With r2SCAN meta-GGA, we obtain for MoWScB6 (Pbam) a density of 7.62 g/cc, a ΔE vs. competing phases of 115 meV/atom, an E_coh of 6.61 eV atom⁻¹ and a Fermi-level density of states of 0.33 per eV per atom.
Calculations on the (01-15) surface of ordered Mg0.2Cd0.05Zn0.75Cu (R-3m) with r2SCAN meta-GGA yield a surface energy γ of 1.20 J m-2.
Calculations on Pt3NiP8 (R-3) with r2SCAN meta-GGA yield a mean atomic volume of 15.2 A^3/atom.
With PBEsol with the coupling to phonons, we obtain for Be7Pd4Si (P-3m1) a linear specific heat coefficient of 12.29 mJ/(mol K²).
With r2SCAN meta-GGA, we obtain for Cu5Te4 (Pmm2) a ΔE_f of -0.08 eV atom⁻¹.
Calculations on Heusler SnTiRu2 (temperature: 300) with Boltzmann equation in r2SCAN+rVV10 yield a direction-averaged lattice thermal conductivity κ_L at 300 K from dispersion-corrected r2SCAN of 21.1 W m-1 K-1, a lattice thermal conductivity along the least conductive direction at 300 K (BTE, r2SCAN) of 21.08 W m-1 K-1, a κ_L anisotropy (max/min) at 300 K from the r²SCAN phonon BTE of 1.00, a mean relative phonon linewidth at 300 K (BTE, r2SCAN) of 0.28 % and a proportion of κ_L due to wave-like phonon tunnelling at 300 K (Boltzmann equation, r2SCAN) of 0.82 %.
Calculations on Pd4Li2As (P4/mmm) with r2SCAN meta-GGA yield a lowest principal value of ρ_e-ph at 300 K from the r2SCAN functional of 27.65 μΩ-cm, a resistivity ratio of the least conductive to the most conductive direction at the r2SCAN level of 1.01, an electrical resistivity due to phonon scattering at 77 K, calculated with Ziman's formula and the r2SCAN functional of 5.39 μΩ-cm, a temperature coefficient of resistivity (TCR) due to electron-phonon scattering at 300 K, calculated with r2SCAN of 0.353 % per K, a Drude mean free time of electrons at 300 K from the r2SCAN functional of 8.3 fs and an intraband plasma energy at the r2SCAN level of 4.60 eV.
Calculations on TlPaO3 (Pm-3m) with r2SCANh yield a low-frequency dielectric constant of 40.8.
Calculations on Zn2AsI (I-42d) with HSE06+D3 yield a calculated band gap of 2.33 eV.
Calculations on TlFeO2 (P212121) with r2SCAN+U yield a bulk modulus K of 53 GPa.
Calculations on NaC4 (Pmma) with r2SCAN+rVV10 yield a magnetization M of 0.00 μ_B/atom.
With DFT (PBEsol), we obtain for shandite-type In2Ni3Se2 a density of 8.06 g/cc, a ΔE vs. competing phases of -37 meV/atom and a Fermi-level density of states of 0.58 per eV per atom.